Calculated properties

Calculations on SiGe in P3m1 (at p = 3 GPa) with HSE06 hybrid DFT yield a calculated band-gap energy of 0.89 eV. In the lab, Si0.5Ge0.5 (alloy, amorphous) shows an optical gap of 1.45 eV (film, hydrogenated a-Si,Ge:H, about 50 at.% Ge, glow discharge, Tauc plot).
With PBE0, we obtain for AgCuCl₂ in P4̄m2 (at p = 3 GPa) a calculated band-gap energy of 2.75 eV.